Simulation summary

formula; case; theory; remark; quadrupole coupling C_Q of ¹⁷O [MHz]
low-density non-crystalline InGaZnO4 (mass density 5.53 g/cm³); "O atom (bonded to 1 In, 1 Ga and 2 Zn; 3.51 Å from the defect) at interstitial H (charge +1; as a hydroxyl; nearest metals In at 2.6 Å, In at 2.6 Å, Ga at 2.8 Å, Zn at 3.1 Å and In at 3.1 Å)"; HSE06 on r²SCAN geometries; "such values missed their lab check; a learned potential made the glass; includes a lasting rearrangement of the glass"; 3.29